Calculations on Zr2PdN in R-3m with PET-OMat-S (machine-learned potential) yield a shear modulus (Hill average) of 47.11 GPa, a Young's modulus (Hill average) of 128.2 GPa, an elastic constant C11 of 237.7 GPa, an elastic constant C12 of 91.86 GPa, an elastic constant C13 of 115.5 GPa and an elastic constant C33 of 260.4 GPa.

With MACE-MPA-0 (machine-learned potential), we obtain for CsRb3Pd2H8 in P-4 a shear modulus (Hill average) of 5.71 GPa, a Young's modulus (Hill average) of 15.27 GPa, a highest zone-centre vibration of the computed cell of 1868 cm⁻¹, an energy of mixing from Cs2PdH4 and Rb2PdH4 in the P42/mnm structure of 3.853 meV/atom, a Poisson's ratio (Hill average) of 0.337 and a longitudinal speed of sound in a polycrystal of 2.671 km/s.

With PET-OMAD-S (machine-learned potential), we obtain for CdKSbBr5Cl in P1, no. 1 a shear modulus (Hill average) of 4.74 GPa, a Young's modulus (Hill average) of 12.58 GPa, a highest zone-centre vibration of the computed cell of 206.6 cm⁻¹, an energy of mixing from KCdSbCl6 and KCdSbBr6 in the P312 structure of -0.437 meV/atom, a Poisson's ratio (Hill average) of 0.328 and a longitudinal speed of sound in a polycrystal of 2.199 km/s.

Calculations on CaZnPb2As4 in I-4 with PET-OMat-S (machine-learned potential) yield a shear modulus (Hill average) of 9.98 GPa, a Young's modulus (Hill average) of 27.62 GPa, an elastic constant C11 of 47.27 GPa, an elastic constant C12 of 35.98 GPa, an elastic constant C13 of 34.56 GPa and an elastic constant C33 of 51.74 GPa.

With PBEsol, we obtain for the indium copper hafnium selenide InCuHfSe3 in Cmcm, no. 63 a shear modulus (Hill average) of 25.77 GPa, a Young's modulus (Hill average) of 64.32 GPa, a Poisson's ratio (Hill average) of 0.248, a longitudinal speed of sound in a polycrystal of 3.203 km/s and a transverse speed of sound in a polycrystal of 1.854 km/s.

Calculations on the copper indium iron sulfide Cu3In2FeS6 in C2, no. 5 with PET-OMat-S (machine-learned potential) (remark: not the ground state) yield a shear modulus (Hill average) of 24.64 GPa, a Young's modulus (Hill average) of 66.18 GPa, a highest zone-centre vibration of the computed cell of 325.8 cm⁻¹, an energy of mixing from CuInS2 and CuFeS2 in the P-4m2 structure of -3.678 meV/atom, a Poisson's ratio (Hill average) of 0.343 and a longitudinal speed of sound in a polycrystal of 4.786 km/s.

Calculations on ordered Ge0.5Sn0.5S0.75Se0.25 in R3m, no. 160 with PET-OMAD-S (machine-learned potential) yield a shear modulus (Hill average) of 22.09 GPa, a Young's modulus (Hill average) of 56.75 GPa, an elastic constant C11 of 87.82 GPa, an elastic constant C12 of 23.34 GPa, an elastic constant C13 of 35.38 GPa and an elastic constant C33 of 45.73 GPa.

With PET-OMat-S (machine-learned potential), we obtain for the Mo-Ag compound Mo3Ag in P2/m, no. 10 a shear modulus (Hill average) of 55.10 GPa, a Young's modulus (Hill average) of 150.0 GPa, a Poisson's ratio (Hill average) of 0.362, a longitudinal speed of sound in a polycrystal of 5.006 km/s, a transverse speed of sound in a polycrystal of 2.331 km/s and an elastic Debye temperature of 308.9 K.

Calculations on the Ba-Zn-Ni-Ga compound BaZnNiGa in R3m, no. 160 with MACE-MPA-0 (machine-learned potential) yield a shear modulus (Hill average) of 15.51 GPa, a Young's modulus (Hill average) of 41.98 GPa, an elastic constant C11 of 100.9 GPa, an elastic constant C12 of 50.98 GPa, an elastic constant C13 of 17.00 GPa and an elastic constant C33 of 73.23 GPa.

Calculations on the La-Y-Ag compound LaYAg2 in P4/mmm, no. 123 with PET-OMat-S (machine-learned potential) yield a shear modulus (Hill average) of 20.40 GPa, a Young's modulus (Hill average) of 54.61 GPa, an elastic constant C11 of 75.77 GPa, an elastic constant C12 of 44.44 GPa, an elastic constant C13 of 45.75 GPa and an elastic constant C33 of 83.91 GPa.

Calculations on ordered Ta0.25Nb0.75As in C2, no. 5 with PET-OMat-S (machine-learned potential) yield a shear modulus (Hill average) of 88.10 GPa, a Young's modulus (Hill average) of 224.3 GPa, a highest zone-centre vibration of the computed cell of 280.4 cm⁻¹, an energy of mixing from TaAs and NbAs in the I41md structure of 1.258 meV/atom, a Poisson's ratio (Hill average) of 0.273 and a longitudinal speed of sound in a polycrystal of 5.649 km/s.

With PET-OMAD-S (machine-learned potential), we obtain for Ta2Mo3VC3 in P3m1 a shear modulus (Hill average) of 106.3 GPa, a Young's modulus (Hill average) of 278.7 GPa, an elastic constant C11 of 421.5 GPa, an elastic constant C12 of 140.7 GPa, an elastic constant C13 of 163.5 GPa and an elastic constant C33 of 429.5 GPa.

Calculations on LaTeSe2O in P4/nmm, no. 129 with SevenNet-l3i5 (machine-learned potential) yield a shear modulus (Hill average) of 19.97 GPa, a Young's modulus (Hill average) of 53.65 GPa, an elastic constant C11 of 99.53 GPa, an elastic constant C12 of 57.53 GPa, an elastic constant C13 of 32.05 GPa and an elastic constant C33 of 80.52 GPa.

With PET-OMat-S (machine-learned potential), we obtain for the La-Ir-Pd compound La2IrPd in Amm2, no. 38 a shear modulus (Hill average) of 18.97 GPa, a Young's modulus (Hill average) of 52.59 GPa, a Poisson's ratio (Hill average) of 0.386, a longitudinal speed of sound in a polycrystal of 3.261 km/s, a transverse speed of sound in a polycrystal of 1.405 km/s and an elastic Debye temperature of 161.8 K.

Calculations on the Ru-Co-Al compound RuCo4Al5 in P4/mmm, no. 123 with MACE-MPA-0 (machine-learned potential) yield a shear modulus (Hill average) of 113.6 GPa, a Young's modulus (Hill average) of 283.3 GPa, an elastic constant C11 of 303.0 GPa, an elastic constant C12 of 127.6 GPa, an elastic constant C13 of 124.6 GPa and an elastic constant C33 of 319.4 GPa.

Calculations on Co4LuYCa2Ge4 in C2/m, no. 12 with PET-OMat-S (machine-learned potential) yield a shear modulus (Hill average) of 27.54 GPa, a Young's modulus (Hill average) of 73.35 GPa, a highest zone-centre vibration of the computed cell of 236.4 cm⁻¹, a Poisson's ratio (Hill average) of 0.332, a longitudinal speed of sound in a polycrystal of 4.111 km/s and a transverse speed of sound in a polycrystal of 2.064 km/s.